the gas-phase ion-pair formation e⁻ + MoCl(CO) → Mo(CO)⁺ + Cl⁻ + e⁻
functional: ωB97M-V//ωB97X-D3(BJ)
remark: not checked against measurements
reaction threshold energy from thermochemistry at 0 K: 7.44 eV

dissociative attachment (e + Pb(OH) → OH⁻ + Pb, gas phase)
functional: CCSD(T)//ωB97X-D3(BJ)
remark: not checked against measurements; an atom's spin-orbit lowering may be too small
reaction threshold energy from thermochemistry at 0 K: 1.08 eV

gas-phase dissociative attachment (e + Rh(NH2)3 → NH2 + Rh(NH2)2⁻)
functional: ωB97M-V//ωB97X-D3(BJ)
remark: not checked against measurements; a ground state's spin is unsure
reaction threshold energy from thermochemistry at 0 K: 1.44 eV

GeBr⁻ formation by electron attachment to gas-phase GeBr2 with loss of a neutral bromine atom
functional: r2SCAN-D4//ωB97X-D3(BJ)
remark: not checked against measurements
reaction threshold energy from thermochemistry at 0 K: 2.04 eV

process SiS2(g) + e⁻ → SiS(g) + S⁺(g) + 2e⁻
functional: CCSD(T)//ωB97X-D3(BJ)
remark: not checked against measurements
reaction threshold energy from thermochemistry at 0 K: 13.59 eV

dissociative electron attachment to gas-phase YCl3(C2H4) yielding Cl⁻ and YCl2(C2H4)
functional: r2SCAN-D4//ωB97X-D3(BJ)
remark: not checked against measurements
reaction threshold energy from thermochemistry at 0 K: 1.10 eV

gas-phase dissociative electron attachment e⁻ + Zr(vinyl)Cl3 → ZrCl3⁻ + C2H3
functional: PBE0-D3(BJ)//ωB97X-D3(BJ)
remark: not checked against measurements; a ground state's spin is unsure
reaction threshold energy from thermochemistry at 0 K: 2.02 eV

gas-phase DEA channel SiH(NH2)2 + e⁻ → SiH(NH2) + NH2⁻
functional: B2GP-PLYP-D3(BJ)//ωB97X-D3(BJ)
remark: not checked against measurements
reaction threshold energy from thermochemistry at 0 K: 2.16 eV

process InF2Cl(g) + e⁻ → InFCl(g) + F⁺(g) + 2e⁻
functional: ωB97M-V//ωB97X-D3(BJ)
remark: not checked against measurements
reaction threshold energy from thermochemistry at 0 K: 21.86 eV

gas-phase dissociative ionization e⁻ + TaCl4(NEt2) → TaCl4⁺ + NEt2 + 2 e⁻
functional: B2GP-PLYP-D3(BJ)//ωB97X-D3(BJ)
remark: not checked against measurements
reaction threshold energy from thermochemistry at 0 K: 10.59 eV

the gas-phase ion-pair formation e⁻ + InFBr → InBr⁺ + F⁻ + e⁻
functional: ωB97M-V//ωB97X-D3(BJ)
remark: not checked against measurements
reaction threshold energy from thermochemistry at 0 K: 8.65 eV

gas-phase dissociative ionization e⁻ + Mn(allyl)2 → Mn(allyl) + allyl⁺ + 2 e⁻
functional: PBE0-D3(BJ)//ωB97X-D3(BJ)
remark: not checked against measurements; a ground state's spin is unsure
reaction threshold energy from thermochemistry at 0 K: 10.23 eV

gas-phase dissociative ionization e⁻ + MoCp2Me2 → MoCp2Me⁺ + CH3 + 2 e⁻
functional: B2GP-PLYP-D3(BJ)//ωB97X-D3(BJ)
remark: not checked against measurements; a ground state's spin is unsure
reaction threshold energy from thermochemistry at 0 K: 7.87 eV

gas-phase dissociative ionization e⁻ + Ti(C5Me5)(OMe) → Ti(C5Me5)⁺ + OCH3 + 2 e⁻
functional: B2GP-PLYP-D3(BJ)//ωB97X-D3(BJ)
remark: not checked against measurements
reaction threshold energy from thermochemistry at 0 K: 10.27 eV

H⁻ + AsH(NCO)⁺ ion-pair channel of gas-phase AsH2(NCO) under electron impact
functional: ωB97M-V//ωB97X-D3(BJ)
remark: not checked against measurements
reaction threshold energy from thermochemistry at 0 K: 10.65 eV

gas-phase dissociative electron attachment e⁻ + Ta(iPr)Cl4 → TaCl4 + iPr⁻
functional: PBE0-D3(BJ)//ωB97X-D3(BJ)
remark: not checked against measurements
reaction threshold energy from thermochemistry at 0 K: 2.43 eV

gas-phase ion-pair formation e⁻ + CNMe → NMe⁺ (rearranged) + C⁻ + e⁻, parent molecule: methyl isocyanide
functional: r2SCAN-D4//ωB97X-D3(BJ)
remark: not checked against measurements
reaction threshold energy from thermochemistry at 0 K: 14.61 eV

dissociative ionization of gas-phase IrI4 by electron impact to give IrI3⁺ + I + 2e⁻
functional: ωB97M-V//ωB97X-D3(BJ)
remark: not checked against measurements; includes a large, rough spin-orbit shift; a ground state's spin is unsure
reaction threshold energy from thermochemistry at 0 K: 10.07 eV

the gas-phase dissociative electron attachment e⁻ + HfCpBr2 → HfBr2 + Cp⁻
functional: B2GP-PLYP-D3(BJ)//ωB97X-D3(BJ)
remark: not checked against measurements
reaction threshold energy from thermochemistry at 0 K: 3.00 eV

dissociative electron attachment to gas-phase HfOI yielding I⁻ and HfO
functional: PBE0-D3(BJ)//ωB97X-D3(BJ)
remark: not checked against measurements
reaction threshold energy from thermochemistry at 0 K: 0.02 eV

gas-phase ion-pair formation e⁻ + CH2=CMeCOOMe → CH3OCO⁻ + CH3CCH2⁺ + e⁻, parent molecule: methyl methacrylate
functional: PBE0-D3(BJ)//ωB97X-D3(BJ)
remark: not checked against measurements
reaction threshold energy from thermochemistry at 0 K: 10.63 eV

gas-phase dissociative ionization e⁻ + AsH2(NEtMe) → AsH(NEtMe)⁺ + H + 2 e⁻
functional: CCSD(T)//ωB97X-D3(BJ)
remark: not checked against measurements
reaction threshold energy from thermochemistry at 0 K: 9.42 eV

gas-phase dissociative ionization e⁻ + AlCl3(py) → AlCl3⁺ + pyridine + 2 e⁻, py: pyridine
functional: ωB97M-V//ωB97X-D3(BJ)
remark: not checked against measurements
reaction threshold energy from thermochemistry at 0 K: 13.13 eV

dissociative electron attachment to gas-phase SnH3Br yielding H⁻ and SnH2Br
functional: B2GP-PLYP-D3(BJ)//ωB97X-D3(BJ)
remark: not checked against measurements
reaction threshold energy from thermochemistry at 0 K: 2.53 eV